Task: estimate the r²SCAN on r²SCAN+rVV10 geometries result for a free-standing (001) film of 6 cation layers cut from monoclinic (P21/c) ZrO2 (2×1 cell, bare, doped with 1 Zn for Zr and 1 O vacancy per 54 Å² cell, dopants in the outermost cation layer) (remark: the same calculation in r2SCAN+rVV10 missed its lab check; the doped film is only metastable with the dopants in the middle).
Answer: zinc segregation energy relative to the mid-slab position, negative values favorable -1.711 eV per Zn

Q: What does r²SCAN+rVV10 give for a free-standing (100) nanosheet of β-Ga2O3 (C2/m) containing 6 layers of cations (indexing cell 12.2 × 3.0 × 5.8 Å, 2×1 surface supercell, bare faces, 2 Zn-for-Ga and 1 O vacancy per 35 Å² cell, dopants in the second cation layer from the surface) (remark: this method missed its lab check)?
A: The zinc segregation energy relative to the mid-slab position, negative values favorable is -0.042 eV per Zn.